rev-vdW-DF2//r2SCAN+rVV10 gives the reaction [C4H9S]* + Ru(dmbd)(CO)3 → [C4H9S]Ru(dmbd)(CO)2* + CO (Ru(dmbd)(CO)3 = tricarbonyl(2,3-dimethylbutadiene)ruthenium) at a full inhibitor layer of butanethiol (bound by BuSH → C4H9S* + ½ H2; 5.6 per nm²), less one molecule per cell, on bare TiN(100) (1.78 nm² cell) (remark: not checked against measurements; from a constrained structure, not a true saddle; the reference layer relaxed to a lower form) a ΔETS (vs. separated reactants) of 2.62 eV.

ωB97M-V//r2SCAN+rVV10 predicts that the reaction [C4H9S]* + HfCp2Cl2 → Cl* + [C4H9S]Hf(C5H5)2Cl (HfCp2Cl2 = dichlorobis(cyclopentadienyl)hafnium) at a full inhibitor layer of butanethiol (bound by BuSH + OH* → C4H9S* + H2O; 3.3 per nm²) on amorphous HfO2 with 6.7 OH per 100 Å² of surface (simulation cell cross-section 1.19 nm²) (remark: not checked against measurements; an unconfirmed saddle; one patch of a glass that a learned potential made) has a ΔETS (vs. separated reactants) of -0.28 eV and an energy barrier with respect to the adsorbed state of 0.69 eV.

r2SCAN+rVV10 predicts that the reaction O-H* + MoOF4 → O-MoOF3* + HF at a full inhibitor layer of aniline (bound by aniline + OH* → C6H6N* + H2O; 4.5 per nm²), less one molecule per cell, on amorphous Al2O3 with 7.2 OH per 100 Å² of surface (simulation cell cross-section 1.11 nm²) (remark: not checked against measurements; a higher saddle may lie on the way; one patch of a glass that a learned potential made; the slab has a lower form) has a ΔETS (vs. separated reactants) of 0.20 eV, an energy barrier with respect to the adsorbed state of 1.42 eV and an increase in TS energy caused by the inhibitor, relative to the uninhibited surface, each at its best site of 1.53 eV.

rev-vdW-DF2//r2SCAN+rVV10 gives the reaction [CH3O3S]* + HfCp(NMe2)3 → NMe2* + [CH3O3S]Hf(C5H5)(NMe2)2* (HfCp(NMe2)3 = (cyclopentadienyl)tris(dimethylamido)hafnium) at a full inhibitor layer of methanesulfonic acid (bound by MeSO3H → CH3SO3* + ½ H2; 6.1 per nm²), less one molecule per cell, on bare W(110) (1.48 nm² cell) (remark: not checked against measurements; a lower path may exist; from a constrained structure, not a true saddle) a ΔETS (vs. separated reactants) of 5.22 eV and an energy barrier with respect to the adsorbed state of 5.93 eV.

r2SCAN+rVV10 gives the reaction [O]* + MoCl5 → Cl* + [O]MoCl4 at a full inhibitor layer of butanoic acid (bound by nPrCOOH → C4H7O* + O* + ½ H2; 3.9 per nm²) on clean Mo(110) (simulation cell cross-section 1.54 nm²) (remark: not checked against measurements) a ΔETS (vs. separated reactants) of -0.70 eV, a reaction energy from the separated reactants to the adsorbed products of -1.46 eV and an energy of the separated products relative to the separated reactants of 0.13 eV.

rev-vdW-DF2 on r2SCAN+rVV10 geometries gives the reaction Si-O + H2O → Si-OH + H-O of one molecule with one Si-O bond in a-Y2Si2O7 (single reaction site chosen for low E_product, 1.7 Å bond, first shell of attacked Si: 4 O, of leaving O: 2 Si and 1 Y, θ at O = 128° and 139° relative to the bond) (remark: barely checked against measurements; a learned potential made the glass; other bonds change too; probably about 0.2 eV too low, to judge by coupled cluster on molecules; the search is unsure in glasses with a metal; the highest of 3 saddles; the H passes by way of another atom) an energy of the activated complex relative to the free gas and the bare glass of 1.24 eV.

optB88-vdW//r2SCAN+rVV10 gives the reaction HfI4 → HfI3* + I* at a full inhibitor layer of ethanol (bound by EtOH → C2H5O* + ½ H2; 5.7 per nm²) on clean Ru(0001) (simulation cell cross-section 1.57 nm²) (remark: not checked against measurements; from a constrained structure, not a true saddle; includes a rearrangement of the surface; other bonds change too; the inhibitors move aside, over an unknown barrier; the top may be a constrained point on the way into the layer) a ΔETS (vs. separated reactants) of 0.52 eV and an increase in TS energy caused by the inhibitor, relative to the uninhibited surface, each at its best site of 5.16 eV.

rev-vdW-DF2 on r2SCAN+rVV10 geometries predicts that the reaction Si-H + H2S → Si-SH + H2 of one molecule with one Si-H bond in hydrogenated amorphous silicon carbonitride (SiCN:H) with 39% H (modelled as Si36N22C28H54) (lowest found in a search over such bonds) (remark: barely checked against measurements; the glass is a bond-switching model; probably about 0.2 eV too low, to judge by coupled cluster on molecules) has an energy of the activated complex relative to the free gas and the bare glass of 1.31 eV.

rev-vdW-DF2//r2SCAN+rVV10 predicts that the reaction N-H* + TiBr4 → N-TiBr3* + HBr on amorphous Si3N4 with 4.3 NH2 and 4.3 NH per nm² (1.16 nm² cell) (remark: r2SCAN+rVV10 missed its lab check on barriers; its edge-sharing tetrahedra may be unusually reactive; one patch of a glass that a learned potential made; the saddle may be that of another motion; the slab has a lower form) has a ΔETS (vs. separated reactants) of -0.44 eV.

rev-vdW-DF2//r2SCAN+rVV10 gives the reaction O-[C3H9Si]* + Hf(NMe2)4 → O-Hf(NMe2)3* + [C3H9Si]NMe2 (Hf(NMe2)4 = tetrakis(dimethylamido)hafnium) at a full inhibitor layer of (dimethylamino)trimethylsilane (bound by SiMe3(NMe2) + H* → SiC3H9* + C2H7N; 3.4 per nm²), less one molecule per cell, on amorphous TiO2 with 4.1 OH per 100 Å² of surface (simulation cell cross-section 1.46 nm²) (remark: not checked against measurements; an unconfirmed saddle; one patch of a glass that a learned potential made) a ΔETS (vs. separated reactants) of 1.24 eV and an energy barrier with respect to the adsorbed state of 2.05 eV.

r2SCAN on r2SCAN+rVV10 geometries gives the reaction Si-O + H2 → Si-H + H-O of one molecule with one Si-O bond in a-HfSiO4 (for a representative 1.65 Å bond between the Si under attack (bound to 4 O) and the leaving-group O (bound to 1 Si and 2 Hf, at 95° and 127° to the bond)) (remark: barely checked against measurements; a learned potential made the glass; other bonds change too; probably about 0.2 eV too low, to judge by coupled cluster on molecules; the search is unsure in glasses with a metal; a higher saddle may lie on the way) an energy of the activated complex relative to the free gas and the bare glass of 2.70 eV and an E_act with respect to the molecule's most favorable state next to the bond of 2.67 eV.

r2SCAN+rVV10 predicts that the reaction Si-O + NH3 → Si-NH2 + H-O of one molecule with one Si-O bond in BPSG oxide with atomic ratios B/Si = 3/14 and P/Si = 2/14 (simulation cell Si28B6P4O75) (for one representative 1.61 Å Si–O bond, attacked Si coordinated by 4 O, leaving O by 2 Si, Si–O–Si angle 139°) (remark: barely checked against measurements; the glass is a bond-switching model; probably about 0.2 eV too low, to judge by coupled cluster on molecules; a higher saddle may lie on the way) has an energy of the activated complex relative to the free gas and the bare glass of 1.54 eV and an E_act with respect to the molecule's most favorable state next to the bond of 2.04 eV.

optB88-vdW//r2SCAN+rVV10 predicts that the reaction [C2H3O2]* + Hf(NMe2)4 → NMe2* + [C2H3O2]Hf(NMe2)3 (Hf(NMe2)4 = tetrakis(dimethylamido)hafnium) at a full inhibitor layer of acetic acid (bound by AcOH + OH* → C2H3O2* + H2O; 3.4 per nm²) on amorphous SiO2 with 4.1 OH per 100 Å² of surface (simulation cell cross-section 1.45 nm²) (remark: not checked against measurements; from a constrained structure, not a true saddle; one patch of a glass that a learned potential made; the slab has a lower form) has a ΔETS (vs. separated reactants) of -1.11 eV and an energy barrier with respect to the adsorbed state of 0.16 eV.

r2SCAN+rVV10 predicts that the reaction Ru(EtCp)2 → Ru(EtCp)* + EtCp* (Ru(EtCp)2 = bis(ethylcyclopentadienyl)ruthenium) at a full inhibitor layer of aniline (bound by aniline → C6H6N* + ½ H2; 5.4 per nm²), less one molecule per cell, on clean Cu(111) (simulation cell cross-section 1.48 nm²) (remark: not checked against measurements; a surface atom is drawn up, over an unknown barrier; the top may be a constrained point on the way into the layer) has a ΔETS (vs. separated reactants) of 4.72 eV and an increase in TS energy caused by the inhibitor, relative to the uninhibited surface, each at its best site of 4.86 eV.

PBE0-D3(BJ) on r2SCAN+rVV10 geometries predicts that the reaction Si-Si + NH3 → Si-NH2 + H-Si of one molecule with one Si-Si bond in non-crystalline SiOₓ of composition x = 1.5 (Si44O66 cell) (lowest value found among bonds of this type) (remark: barely checked against measurements; the glass is a bond-switching model; probably about 0.2 eV too low, to judge by coupled cluster on molecules) has an energy of the activated complex relative to the free gas and the bare glass of 1.05 eV.

rev-vdW-DF2//r2SCAN+rVV10 gives the reaction O-H* + Ru(tmm)(CO)3 → O-Ru(CO)3(tmm·H)* (Ru(tmm)(CO)3 = tricarbonyl(trimethylenemethane)ruthenium) at a full inhibitor layer of aniline (bound by aniline + OH* → C6H6N* + H2O; 3.8 per nm²), less one molecule per cell, on disordered RuO2 on Ru(0001) with an OH density of 3.8 nm⁻² (ruthenium native-oxide model) (simulation cell cross-section 1.57 nm²) (remark: not checked against measurements; its electronic state is in doubt; one patch of a glass that a learned potential made) a ΔETS (vs. separated reactants) of 0.68 eV, an energy barrier with respect to the adsorbed state of 1.46 eV and an increase in TS energy caused by the inhibitor, relative to the uninhibited surface, each at its best site of 0.58 eV.

r2SCAN+rVV10 predicts that the reaction Si-F + NH3 → Si-NH2 + HF of one molecule with one Si-F bond in Si36F8O68 model of FSG (SiOF) containing 7 atom % F (single representative bond, r = 1.58 Å, attacked Si: r(Si-F) = 1.58 Å, r(Si-O) = 1.60/1.61/1.61 Å, leaving F: bound to 1 Si) (remark: barely checked against measurements; the glass is a bond-switching model; probably about 0.2 eV too low, to judge by coupled cluster on molecules) has an energy of the activated complex relative to the free gas and the bare glass of 0.84 eV and an E_act with respect to the molecule's most favorable state next to the bond of 1.24 eV.

RPBE//r2SCAN+rVV10 predicts that the reaction MoO2Cl2 → MoO2Cl* + Cl* on CoSi2(111) (bare, Si-Co-Si termination) (simulation cell cross-section 1.10 nm²) (remark: r2SCAN+rVV10 missed its lab check on barriers; a higher saddle may lie on the way; other bonds change too) has a ΔETS (vs. separated reactants) of -0.96 eV.

PBE0-D3(BJ) on r2SCAN+rVV10 geometries gives the reaction Si-OH + HF → Si-F + H2O of one molecule with one Si-OH bond in amorphous SiO2 with one OH group per six Si atoms (Si36O75H6 model) (lowest value found among bonds of this type) (remark: barely checked against measurements; the glass is a bond-switching model; probably about 0.2 eV too low, to judge by coupled cluster on molecules) an energy of the activated complex relative to the free gas and the bare glass of 0.47 eV.

r2SCAN on r2SCAN+rVV10 geometries predicts that the reaction In-O + H2O → In-OH + H-O of one molecule with one In-O bond in amorphous InGaZnO4 (mean over 3 typical bonds) (remark: barely checked against measurements; a learned potential made the glass; probably about 0.2 eV too low, to judge by coupled cluster on molecules; the search is unsure in glasses with a metal; at some sites the attacked bond doesn't fully break; a higher saddle may lie on the way; at some sites a higher saddle may lie on the way) has an energy of the activated complex relative to the free gas and the bare glass of 1.42 eV.

r2SCAN+rVV10 predicts that the reaction TiCl4 → TiCl3* + Cl* (with one of the surface's OH pulled off it and onto the Ti, so that the unit has no bond to the surface) on Cu2O(100) model of the Cu native oxide, with 5.6 bridging OH sites per nm² (simulation cell cross-section 1.43 nm²) (remark: this method missed its lab check on barriers) has a ΔETS (vs. separated reactants) of -1.27 eV.

r2SCAN+rVV10 predicts that the reaction O-[C3H9Si]* + Ru(EtCp)2 → O-Ru(EtCp)* + [C3H9Si]EtCp (Ru(EtCp)2 = bis(ethylcyclopentadienyl)ruthenium) at a full inhibitor layer of (dimethylamino)trimethylsilane (bound by SiMe3(NMe2) + H* → SiC3H9* + C2H7N; 2.7 per nm²), less one molecule per cell, on amorphous WO3 with 4.1 × 10¹⁴ OH/cm² (model of W native oxide) (simulation cell cross-section 1.46 nm²) (remark: not checked against measurements; from a constrained structure, not a true saddle; one patch of a glass that a learned potential made) has a ΔETS (vs. separated reactants) of 4.89 eV and an energy barrier with respect to the adsorbed state of 5.79 eV.

rev-vdW-DF2 on r2SCAN+rVV10 geometries gives the reaction Si-N + HF → Si-F + H-N of one molecule with one Si-N bond in a-Si4O5N2 (local geometry of one site selected for a low transition state: Si–N 1.62 Å, Si–N–Si 142°, 4 N nearest neighbours at the attacked Si, 2 Si at the leaving N) (remark: barely checked against measurements; a learned potential made the glass; probably about 0.2 eV too low, to judge by coupled cluster on molecules; the attacked bond doesn't fully break) an energy of the activated complex relative to the free gas and the bare glass of -0.24 eV and an E_act with respect to the molecule's most favorable state next to the bond of 0.24 eV.

r2SCAN+rVV10 predicts that the reaction Si-Si + HCl → Si-Cl + H-Si of one molecule with one Si-Si bond in hydrogenated a-SiC containing 42 atom % H (Si40C44H60 supercell) (for one 2.4 Å bond taken as typical, with Si (coordinated to 3 C and 1 Si, at 89°, 111° and 119° to the bond) displaced from the attacked Si (coordinated to 1 H, 1 C and 2 Si)) (remark: barely checked against measurements; the glass is a bond-switching model; other bonds change too; probably about 0.2 eV too low, to judge by coupled cluster on molecules; the highest of 2 saddles) has an energy of the activated complex relative to the free gas and the bare glass of 1.32 eV and an E_act with respect to the molecule's most favorable state next to the bond of 1.53 eV.